DFT results

Task: estimate the RPA, on RPBE's structures result for Rh<sub>3</sub>Cu<sub>2</sub>Sb(11-20) (P-3m1, No. 164) (sites: 1).
Answer: RPA adsorption energy of S -1.80 eV